Simulation summary

Calculations on H2S adsorbed on bare Ti(0001) (coverage 0.84 per nm², intact) with RPBE (remark: the slab's magnetism is unchecked; at best metastable, as a reacted form is lower in r2SCAN+rVV10) yield a shortest S_ads–Ti_surf bond distance of 2.51 angstrom. Calculations on CH3CH2SH(ads) on the clean (100) face of TiN (coverage 0.86 per nm², intact) with rev-vdW-DF2 yield a shortest S_ads–Ti_surf bond distance of 2.68 angstrom. With r²SCAN+rVV10, we obtain for atomic S adsorbed on bare anatase TiO2(101) (coverage 0.86 per nm²) a shortest S_ads–Ti_surf bond distance of 2.33 angstrom and a shortest S_ads–O_surf bond distance of 1.66 angstrom. Calculations on the H2S/C54-TiSi2(001) adsorption system with a bare substrate (coverage 0.64 per nm², intact) with RPBE (remark: the thin slab distorts; the surface is metastable, as it has a lower form; at best metastable, as a reacted form is lower in r2SCAN+rVV10) yield a shortest S_ads–Ti_surf bond distance of 2.68 angstrom.